Calculated properties

Formula, Symmetry, System, Functional, Remark, Result
O5Ta2, No. 65, -, RPBE, without LO-TO splitting, ω_max(Γ) 822 cm-1
F4S, No. 19, -, LDA, -, orientationally averaged effective hole mass (harmonic average) 3.818 m_0
AuGe2In2Pt, No. 166, +0.8% uniaxial deformation along [11-20], PBE, -, cell length c 23.84 Å; mass density 9.630 g cm⁻³; ⟨d_NN⟩ 2.721 Å; minimum first-shell coordination distance d_min of In 2.759 Å; distance from indium to the furthest atom in its first coordination sphere 3.523 Å; mean lateral strain ε_lat -0.362 %
HfO9Sr3Ti2, No. 123, at 2.5 GPa, PBEsol, -, ΔV/V -1.338 %
CdMnTe2, No. 122, -, PBE, not the ground state, "speed of sound (shear waves, polycrystal) 1.550 km/s; θ_D^el 160.3 K"
In3AlSb4, Pmm2, -, PET-OMAD-S+D3(BJ) (machine-learned potential), -, θ_D^el 206.4 K
LiGaVS4, Imma, -, SevenNet-l3i5 (machine-learned potential), without LO-TO splitting, ω_max(Γ) 393 cm-1
Bi2Mn4O9, No. 55, -, r2SCAN, -, magnetic moment 1.07 μB/atom
Gd2PdGa10, I4/mmm, -, PBE+U, -, magnetic moment 0.00 μB/atom
PbSe2Zn, No. 140, in the PbZnTe2 lattice, r2SCAN, -, ⟨d_NN⟩ 2.803 Å; average distance from the Se site to its 2 nearest neighbors 2.575 Å
Sn4S7Se, Cm, -2% uniaxial strain along [001], LDA, -, calculated direct band gap 1.007 eV
WC-type NNb, -, -, rSCAN, -, electronic density of states near the Fermi level (within about 0.2 eV) 0.080 states/eV per atom
ordered Si0.25Ge0.75, No. 115, +1.2% (001) biaxial strain, SevenNet-l3i5 (machine-learned potential), -, minimum optical phonon frequency ω_min at the Γ point (imaginary modes negative) 102.2 cm-1
Cu3Au-type MnNi3, -, -, PBEsol, -, formation energy from the elements -0.09 eV atom⁻¹
Br3Cl3Cs2Sn2, No. 25, +1.2% (001) biaxial strain, r2SCAN, -, orientationally averaged effective hole mass (harmonic average) 0.154 m_0; E_strain 0.956 meV/atom; mean biaxial stress (tension positive) 0.327 GPa
SiTi, No. 221, -, r2SCAN, -, cell volume per atom 14.9 A^3/atom